Compound & Symmetry & Case & Functional & Bulk modulus [GPa] \\
\hline
Ca$_2$TiWO$_6$ (calcium titanium tungsten oxide) & P2$_1$/c, No. 14 & - & r2SCAN+U+rVV10 & 191 \\
K$_2$Te$_3$ (potassium telluride) & Pnma, No. 62 & - & r2SCAN+rVV10 & 18 \\
In$_3$CuP$_2$Te$_2$ & P$\bar{4}$m2, No. 115 & - & r2SCAN+rVV10 & 61 \\
PdAl$_{35}$N$_{36}$ (palladium aluminum nitride) & P3m1, No. 156 & - & DFT-r2SCAN & 208 \\
V$_3$GeC & Cmcm, No. 63 & - & DFT-r2SCAN & 212 \\
KCuPdSe$_5$ (potassium copper palladium selenide) & P2$_1$/m, No. 11 & - & DFT-r2SCAN & 27 \\
Sn$_2$Zn$_2$As$_3$P & C2, No. 5 & - & r2SCAN+rVV10 & 68 \\
Pr$_2$PtZn intermetallic & P2$_1$/m, No. 11 & - & DFT-r2SCAN & 68 \\
NbCuSi (niobium copper silicide) & Pnma, No. 62 & - & DFT-r2SCAN & 194 \\
Co$_{47}$Ga$_{16}$Sn intermetallic & Fmm2, No. 42 & - & DFT-r2SCAN & 177 \\
Mn$_3$Fe intermetallic & Immm, No. 71 & - & DFT-r2SCAN & 90 \\
CsBa2As5 & Cmc21 & - & r2SCAN+rVV10 & 34 \\
α-Ba$_2$P$_2$O$_7$ & - & - & r2SCAN+rVV10 & 62 \\
Sr7Cu8FeO16 & Fmm2 & - & r2SCAN+U & 109 \\
RbYSe$_2$ (rubidium yttrium selenide) & R$\bar{3}$m, No. 166 & - & r2SCAN+rVV10 & 41 \\
Cr$_5$SiB$_2$ & I4/mcm, No. 140 & without spin polarization & DFT-r2SCAN & 271 \\
Mg7GaV8O16 & P-1 & - & DFT-r2SCAN & 172 \\
ZrCoSi (zirconium cobalt silicide) & Pnma, No. 62 & - & DFT-r2SCAN & 165 \\
La$_2$YO$_3$ (lanthanum yttrium oxide) & P$\bar{3}$m1, No. 164 & - & r2SCAN+rVV10 & 140 \\
Hf4CuSi3 & Pmm2 & - & r2SCAN+rVV10 & 159 \\
Gd$_8$TaNb$_7$O$_{32}$ (gadolinium tantalum niobium oxide) & C2, No. 5 & - & DFT-r2SCAN & 146 \\
Cu$_3$TaTe$_4$ (copper tantalum telluride) & P$\bar{4}$3m, No. 215 & - & DFT-r2SCAN & 34 \\
In16Ge15OsTe48 & P31m & - & r2SCAN+rVV10 & 27 \\
YBiOSe2 & P4/nmm & - & r2SCAN+D4 & 64 \\